Simulation summary

## rearranged form of bare monoclinic HfO2(001), then modified (O replaced by S: 11.4 per nm²), recoil ejection of HfS from the surface, kick along the outward normal to the group HfS as a whole with ligands that it shared with its neighbours, which has 2 Hf-O, 4 Hf-S and 2 S-Hf bonds to the surface and whose Hf lies 1.36 Å below the highest atom, 1.06 nm² cell at 0 K
r2SCAN molecular dynamics results
remark: not checked against measurements
est. post-escape outward K.E. of HfS (recoil energy 19.54 eV): 0.40 eV
est. post-escape outward K.E. of HfS (recoil energy 22.07 eV): 3.86 eV